Relaxed structures from a DFT study of Mn on B's site at the B core of the 30° Shockley partial in BP (F-43m)

They can include metastable forms and reference structures, such as a clean host or a free molecule. Learned potentials proposed many of the starting structures, and made any amorphous part.

The defect in the perfect supercell (B287MnP288, charge +1, net moment 1 μB), relaxed in r2SCAN:
576
Lattice="16.6672 -15.714 0 16.6672 15.714 0 0 0 12.8304" pbc="T T T"
P 16.669 -13.748 0.002
B 18.52 -13.096 0.001
P 12.963 -11.127 0.002
P 18.517 -11.132 0
B 14.816 -10.475 0.001
B 20.369 -10.48 0
P 9.259 -8.511 0.001
P 14.814 -8.511 0
P 20.364 -8.516 0
B 11.111 -7.857 0
B 16.666 -7.858 0
B 22.217 -7.863 0
P 11.111 -5.893 0
P 16.663 -5.894 0
P 22.197 -5.897 0.007
B 7.408 -5.239 0.001
B 12.962 -5.239 0
B 18.514 -5.238 0
B 24.05 -5.229 0.027
P 7.408 -3.275 0
P 12.962 -3.276 0
P 18.515 -3.274 0
P 24.068 -3.264 0
P 29.64 -3.264 0.013
B 3.706 -2.62 0.001
B 9.26 -2.621 0
B 14.814 -2.621 0
B 20.367 -2.619 0
B 25.911 -2.58 0.034
P 3.704 -0.656 0.001
P 9.259 -0.658 0
P 14.815 -0.658 0
P 20.368 -0.654 0
P 25.92 -0.62 0.017
P 31.488 -0.649 0.004
B 0.004 0.002 0.002
B 5.556 -0.003 0
B 11.111 -0.003 0
B 16.666 -0.002 0
B 22.22 0.002 0.002
B 27.781 0.011 0.007
P 5.554 1.96 0
P 11.111 1.96 -0.001
P 16.667 1.962 0
P 22.221 1.967 0.001
P 27.78 1.974 0.004
B 7.407 2.613 0
B 12.964 2.613 -0.001
B 18.518 2.618 0
B 24.072 2.623 0.002
B 29.633 2.624 0.002
P 7.403 4.575 0
P 12.966 4.576 0
P 18.52 4.582 0
P 24.073 4.587 0.001
B 9.257 5.23 0
B 14.816 5.234 0
B 20.371 5.238 0.001
B 25.926 5.239 0.001
P 9.251 7.193 0.003
P 14.82 7.198 0.001
P 20.372 7.202 0.001
B 11.115 7.816 0.004
B 16.671 7.856 0.001
B 22.223 7.857 0.001
P 16.675 9.82 0.004
P 22.224 9.821 0.001
B 13.011 10.484 0.023
B 18.524 10.476 0.002
P 18.522 12.44 0.002
B 14.823 13.1 0.005
P 11.199 9.767 0.144
B 15.742 -13.094 1.605
P 15.74 -11.13 1.605
P 21.295 -11.134 1.604
B 12.037 -10.474 1.605
B 17.592 -10.477 1.604
P 12.037 -8.511 1.605
P 17.589 -8.513 1.604
P 23.145 -8.516 1.604
B 8.333 -7.857 1.605
B 13.888 -7.857 1.604
B 19.441 -7.859 1.604
P 8.334 -5.893 1.604
P 13.887 -5.894 1.604
P 19.435 -5.895 1.605
P 24.999 -5.899 1.61
B 10.185 -5.239 1.604
B 15.739 -5.239 1.604
B 21.284 -5.237 1.611
B 26.847 -5.229 1.646
P 4.631 -3.275 1.605
P 10.185 -3.275 1.604
P 15.739 -3.276 1.603
P 21.291 -3.272 1.605
P 26.858 -3.263 1.615
B 6.483 -2.621 1.604
B 12.037 -2.621 1.603
B 17.591 -2.62 1.604
B 23.143 -2.615 1.607
B 28.709 -2.613 1.611
P 0.929 -0.654 1.606
P 6.482 -0.657 1.604
P 12.037 -0.658 1.603
P 17.591 -0.656 1.604
P 23.145 -0.649 1.607
P 28.707 -0.648 1.609
B 2.78 -0.001 1.605
B 8.334 -0.004 1.604
B 13.889 -0.004 1.603
B 19.443 0 1.604
B 24.993 0.018 1.617
B 30.559 0.004 1.607
P 2.778 1.963 1.605
P 8.333 1.959 1.604
P 13.89 1.959 1.603
P 19.444 1.964 1.604
P 24.997 1.977 1.61
P 30.558 1.967 1.606
B 4.63 2.616 1.604
B 10.185 2.613 1.603
B 15.741 2.616 1.604
B 21.295 2.62 1.605
B 26.851 2.624 1.607
P 10.185 4.576 1.605
P 15.743 4.58 1.604
P 21.296 4.584 1.605
P 26.852 4.587 1.606
B 6.48 5.234 1.603
B 12.04 5.221 1.607
B 17.594 5.236 1.605
B 23.148 5.24 1.605
P 12.048 7.182 1.617
P 17.596 7.2 1.605
P 23.149 7.203 1.605
B 8.33 7.853 1.605
B 13.896 7.853 1.606
B 19.447 7.856 1.605
P 13.92 9.819 1.626
P 19.449 9.82 1.606
B 15.762 10.478 1.613
B 21.299 10.476 1.605
P 15.749 12.442 1.609
B 17.599 13.096 1.606
P 16.668 -13.749 3.209
B 18.519 -13.096 3.208
P 12.963 -11.129 3.209
P 18.518 -11.132 3.208
B 14.814 -10.476 3.208
B 20.369 -10.478 3.207
P 9.259 -8.51 3.209
P 14.813 -8.512 3.208
P 20.367 -8.514 3.207
B 11.111 -7.857 3.208
B 16.665 -7.858 3.208
B 22.219 -7.859 3.207
P 11.11 -5.893 3.208
P 16.662 -5.894 3.208
P 22.217 -5.895 3.208
B 7.409 -5.239 3.208
B 12.962 -5.239 3.207
B 18.513 -5.238 3.209
B 24.07 -5.239 3.208
P 7.408 -3.275 3.208
P 12.962 -3.276 3.207
P 18.515 -3.274 3.208
P 24.073 -3.273 3.208
P 29.635 -3.271 3.213
B 3.707 -2.619 3.209
B 9.26 -2.621 3.208
B 14.814 -2.621 3.207
B 20.367 -2.618 3.209
B 25.924 -2.613 3.213
P 3.705 -0.656 3.209
P 9.259 -0.658 3.208
P 14.815 -0.658 3.207
P 20.368 -0.654 3.209
P 31.485 -0.653 3.21
P 25.925 -0.647 3.212
B 0.002 0.001 3.209
B 5.557 -0.002 3.208
B 11.111 -0.004 3.207
B 16.666 -0.002 3.207
B 22.219 0.002 3.21
B 27.778 0.004 3.211
P 5.556 1.962 3.208
P 11.112 1.959 3.207
P 16.667 1.962 3.207
P 22.221 1.967 3.209
P 27.778 1.968 3.21
B 7.407 2.615 3.207
B 12.964 2.611 3.208
B 18.518 2.618 3.208
B 24.071 2.626 3.212
B 29.631 2.621 3.209
P 7.406 4.579 3.207
P 12.967 4.573 3.21
P 18.52 4.582 3.208
P 24.073 4.588 3.21
B 9.259 5.233 3.207
B 14.817 5.233 3.209
B 20.371 5.238 3.208
B 25.925 5.24 3.209
P 9.258 7.197 3.208
P 14.821 7.197 3.211
P 20.372 7.202 3.208
B 11.111 7.852 3.209
B 16.672 7.855 3.209
B 22.223 7.857 3.209
P 11.119 9.818 3.231
P 16.68 9.819 3.215
P 22.225 9.821 3.209
B 12.97 10.478 3.215
B 18.528 10.476 3.212
P 18.523 12.44 3.21
B 14.82 13.097 3.211
B 15.741 -13.095 4.812
P 15.74 -11.131 4.812
P 21.295 -11.133 4.811
B 12.036 -10.475 4.812
B 17.592 -10.477 4.811
P 12.036 -8.511 4.812
P 17.59 -8.513 4.811
P 23.145 -8.515 4.809
B 8.333 -7.856 4.812
B 13.887 -7.858 4.811
B 19.441 -7.858 4.81
P 8.334 -5.893 4.812
P 13.886 -5.894 4.811
P 19.439 -5.894 4.81
P 24.997 -5.896 4.81
B 10.185 -5.239 4.812
B 15.737 -5.239 4.811
B 21.291 -5.238 4.809
B 26.848 -5.236 4.811
P 4.632 -3.275 4.812
P 10.185 -3.276 4.811
P 15.738 -3.275 4.811
P 21.294 -3.274 4.811
P 26.853 -3.271 4.814
B 6.483 -2.62 4.812
B 12.037 -2.622 4.811
B 17.59 -2.619 4.811
B 23.146 -2.618 4.812
B 28.705 -2.617 4.814
P 0.928 -0.655 4.813
P 6.482 -0.657 4.812
P 12.037 -0.659 4.811
P 17.591 -0.656 4.811
P 23.146 -0.653 4.812
P 28.705 -0.652 4.814
B 2.779 -0.001 4.812
B 8.334 -0.003 4.811
B 13.889 -0.006 4.811
B 19.442 0 4.812
B 24.997 0.005 4.814
B 30.558 0.001 4.813
P 2.778 1.963 4.812
P 8.333 1.96 4.811
P 13.891 1.957 4.81
P 19.443 1.964 4.812
P 24.999 1.969 4.813
P 30.557 1.966 4.813
B 4.63 2.617 4.811
B 10.185 2.614 4.81
B 15.742 2.615 4.811
B 21.294 2.62 4.812
B 26.851 2.622 4.813
P 10.185 4.577 4.81
P 15.744 4.579 4.811
P 21.296 4.584 4.812
P 26.852 4.585 4.813
B 6.48 5.235 4.81
B 12.038 5.23 4.81
B 17.595 5.236 4.812
B 23.147 5.241 4.813
P 12.041 7.194 4.809
P 17.597 7.199 4.812
P 23.149 7.204 4.813
B 8.331 7.854 4.809
B 13.891 7.854 4.812
B 19.448 7.856 4.813
P 13.897 9.819 4.815
P 19.452 9.82 4.813
B 15.748 10.476 4.814
B 21.301 10.476 4.813
P 15.745 12.441 4.814
B 17.597 13.095 4.813
P 16.667 -13.75 6.416
B 18.519 -13.096 6.415
P 12.962 -11.13 6.416
P 18.517 -11.133 6.415
B 14.814 -10.476 6.415
B 20.369 -10.479 6.414
P 9.259 -8.511 6.416
P 14.813 -8.512 6.415
P 20.366 -8.515 6.413
B 11.111 -7.857 6.416
B 16.664 -7.858 6.414
B 22.218 -7.86 6.412
P 11.11 -5.893 6.416
P 16.661 -5.894 6.413
P 22.214 -5.896 6.411
B 7.409 -5.239 6.416
B 12.962 -5.239 6.415
B 18.511 -5.239 6.411
B 24.067 -5.24 6.41
P 7.408 -3.275 6.416
P 12.962 -3.276 6.415
P 18.515 -3.275 6.414
P 24.072 -3.274 6.416
P 29.634 -3.272 6.416
B 3.706 -2.62 6.416
B 9.26 -2.621 6.415
B 14.814 -2.621 6.415
B 20.366 -2.618 6.413
B 25.924 -2.615 6.415
P 3.705 -0.656 6.416
P 9.259 -0.658 6.415
P 14.815 -0.658 6.415
P 20.368 -0.654 6.415
P 31.484 -0.654 6.416
P 25.925 -0.65 6.415
B 0.002 0 6.416
B 5.557 -0.002 6.415
B 11.111 -0.005 6.415
B 16.666 -0.002 6.415
B 22.219 0.002 6.415
B 27.778 0.003 6.416
P 5.555 1.961 6.415
P 11.112 1.958 6.413
P 16.667 1.962 6.415
P 22.221 1.966 6.415
P 27.778 1.967 6.416
B 7.407 2.615 6.414
B 12.965 2.609 6.412
B 18.518 2.618 6.416
B 24.071 2.624 6.415
B 29.63 2.62 6.416
P 7.406 4.578 6.413
P 12.968 4.57 6.409
P 18.52 4.582 6.416
P 24.073 4.587 6.416
B 9.258 5.231 6.413
B 14.817 5.233 6.414
B 20.371 5.238 6.416
B 25.926 5.24 6.416
P 9.257 7.195 6.41
P 14.821 7.197 6.413
P 20.372 7.202 6.416
B 11.11 7.849 6.409
B 16.671 7.855 6.415
B 22.223 7.858 6.416
P 11.115 9.814 6.392
P 16.677 9.819 6.414
P 22.225 9.821 6.417
B 12.966 10.477 6.415
B 18.526 10.476 6.416
P 18.523 12.44 6.416
B 14.818 13.096 6.417
B 15.742 -13.095 8.02
P 15.74 -11.131 8.019
P 21.294 -11.135 8.017
B 12.037 -10.475 8.019
B 17.591 -10.478 8.018
P 12.036 -8.511 8.019
P 17.588 -8.514 8.018
P 23.142 -8.518 8.014
B 8.333 -7.857 8.02
B 13.888 -7.857 8.019
B 19.439 -7.859 8.016
P 8.334 -5.893 8.02
P 13.887 -5.894 8.019
P 19.431 -5.895 8.014
P 24.992 -5.903 8.008
B 10.185 -5.239 8.02
B 15.738 -5.239 8.018
B 21.277 -5.238 8.006
B 26.841 -5.237 7.977
P 4.631 -3.275 8.02
P 10.185 -3.275 8.019
P 15.739 -3.276 8.019
P 21.289 -3.274 8.016
P 26.857 -3.271 8.013
B 6.482 -2.621 8.02
B 12.037 -2.621 8.019
B 17.59 -2.62 8.018
B 23.142 -2.617 8.017
B 28.706 -2.616 8.019
P 0.928 -0.654 8.02
P 6.482 -0.658 8.019
P 12.037 -0.658 8.019
P 17.591 -0.656 8.019
P 23.144 -0.651 8.018
P 28.706 -0.651 8.019
B 2.779 -0.001 8.019
B 8.334 -0.004 8.019
B 13.889 -0.004 8.019
B 19.443 0 8.019
B 24.993 0.011 8.012
B 30.558 0.002 8.02
P 2.778 1.962 8.019
P 8.333 1.959 8.018
P 13.89 1.959 8.018
P 19.444 1.964 8.019
P 24.998 1.974 8.018
P 30.557 1.966 8.02
B 4.629 2.616 8.018
B 10.185 2.611 8.017
B 15.741 2.616 8.019
B 21.295 2.62 8.02
B 26.852 2.623 8.019
P 10.185 4.573 8.014
P 15.743 4.58 8.019
P 21.297 4.584 8.02
P 26.852 4.586 8.02
B 6.479 5.232 8.017
B 12.041 5.216 8.01
B 17.594 5.236 8.019
B 23.148 5.239 8.02
P 12.048 7.172 7.998
P 17.596 7.2 8.02
P 23.149 7.203 8.02
B 8.328 7.849 8.012
B 13.893 7.851 8.018
B 19.447 7.856 8.02
P 13.911 9.817 8.007
P 19.449 9.82 8.02
B 15.757 10.477 8.017
B 21.299 10.476 8.02
P 15.746 12.442 8.019
B 17.597 13.096 8.02
P 11.19 9.755 9.479
P 16.668 -13.749 9.623
B 18.519 -13.097 9.623
P 12.963 -11.128 9.623
P 18.516 -11.133 9.622
B 14.815 -10.476 9.623
B 20.367 -10.481 9.621
P 9.259 -8.511 9.624
P 14.813 -8.512 9.623
P 20.362 -8.517 9.62
B 11.111 -7.857 9.623
B 16.665 -7.858 9.622
B 22.213 -7.864 9.617
P 11.111 -5.893 9.623
P 16.663 -5.894 9.622
P 22.188 -5.899 9.607
B 7.408 -5.239 9.624
B 12.962 -5.239 9.623
B 18.514 -5.239 9.621
B 24.033 -5.238 9.589
P 7.408 -3.275 9.623
P 12.962 -3.276 9.623
P 18.515 -3.274 9.622
P 24.062 -3.272 9.623
P 29.634 -3.265 9.621
B 3.705 -2.62 9.624
B 9.26 -2.621 9.623
B 14.814 -2.621 9.623
B 20.367 -2.619 9.622
B 25.908 -2.598 9.596
P 3.704 -0.657 9.623
P 9.259 -0.658 9.623
P 14.815 -0.658 9.623
P 20.368 -0.654 9.623
P 25.921 -0.629 9.616
P 31.486 -0.65 9.624
B 0.004 0.001 9.623
B 5.556 -0.004 9.623
B 11.111 -0.004 9.623
B 16.666 -0.002 9.623
B 22.22 0.002 9.623
B 27.781 0.006 9.623
P 5.554 1.959 9.622
P 11.111 1.96 9.622
P 16.667 1.962 9.623
P 22.221 1.966 9.623
P 27.779 1.972 9.623
B 7.406 2.612 9.621
B 12.964 2.612 9.622
B 18.518 2.618 9.623
B 24.072 2.623 9.623
B 29.632 2.622 9.624
P 7.403 4.574 9.62
P 12.966 4.575 9.62
P 18.52 4.582 9.623
P 24.074 4.586 9.624
B 9.257 5.226 9.618
B 14.816 5.234 9.623
B 20.371 5.238 9.624
B 25.926 5.239 9.624
P 9.252 7.188 9.611
P 14.819 7.198 9.622
P 20.372 7.202 9.624
B 11.118 7.807 9.602
B 16.67 7.855 9.623
B 22.223 7.857 9.624
P 16.674 9.819 9.624
P 22.224 9.821 9.624
B 13.001 10.485 9.62
B 18.523 10.476 9.624
P 18.521 12.44 9.624
B 14.82 13.098 9.624
B 15.746 -13.09 11.228
P 15.742 -11.128 11.227
P 21.288 -11.142 11.226
B 12.037 -10.475 11.227
B 17.593 -10.476 11.226
P 12.036 -8.511 11.227
P 17.59 -8.513 11.226
P 23.122 -8.54 11.223
B 8.333 -7.857 11.227
B 13.888 -7.857 11.227
B 19.442 -7.859 11.226
P 24.831 -5.958 11.219
P 8.334 -5.893 11.227
P 13.887 -5.894 11.227
P 19.437 -5.895 11.226
B 10.185 -5.239 11.227
B 15.739 -5.239 11.226
B 21.289 -5.238 11.224
Mn 26.851 -5.234 11.227
P 4.631 -3.275 11.227
P 10.185 -3.275 11.227
P 15.739 -3.275 11.226
P 21.291 -3.273 11.226
P 26.856 -3.09 11.235
B 6.483 -2.621 11.227
B 12.037 -2.621 11.227
B 17.591 -2.62 11.226
B 23.143 -2.616 11.227
B 28.742 -2.582 11.233
P 0.927 -0.655 11.228
P 6.482 -0.657 11.227
P 12.037 -0.658 11.226
P 17.591 -0.656 11.227
P 23.145 -0.651 11.227
P 28.721 -0.621 11.231
B 2.778 -0.003 11.227
B 8.334 -0.003 11.226
B 13.889 -0.004 11.226
B 19.443 0 11.227
B 24.996 0.007 11.229
B 30.571 0.016 11.229
P 2.776 1.96 11.227
P 8.333 1.96 11.226
P 13.89 1.959 11.226
P 19.444 1.964 11.227
P 24.999 1.972 11.228
P 30.562 1.976 11.228
B 4.626 2.611 11.226
B 10.185 2.615 11.226
B 15.741 2.616 11.227
B 21.295 2.62 11.227
B 26.852 2.622 11.228
P 10.185 4.579 11.225
P 15.743 4.58 11.227
P 21.296 4.584 11.227
P 26.852 4.586 11.228
B 6.471 5.217 11.225
B 12.039 5.229 11.225
B 17.594 5.236 11.227
B 23.148 5.239 11.227
P 12.046 7.192 11.222
P 17.596 7.2 11.227
P 23.149 7.203 11.227
B 8.31 7.809 11.221
B 13.894 7.853 11.227
B 19.447 7.856 11.227
P 13.9 9.815 11.233
P 19.449 9.82 11.228
B 15.748 10.475 11.229
B 21.299 10.476 11.228
P 15.743 12.44 11.229
B 17.595 13.094 11.228
